Calculated properties

Task: estimate the r2SCAN result for silver diffusion by exchange with a vacancy in NbSi2 [P6_222] (on Nb's site, paired with a vacancy of Nb).
Answer: silver Bader net charge in the minimum-energy state -0.23 e, Ag magnetic moment in the lowest-energy configuration 0 μB, relaxation volume in the lowest-energy state -1.7 Å3, minimum Ag-Si distance in the ground state 2.63 Å and minimum Ag-Nb distance in the ground state 3.21 Å